Calculated properties

## skutterudite LaRu4Sb12
optB86b-vdW results
lattice parameter a: 9.339 Å
experimental value: a = 9.27 Å (filled skutterudite)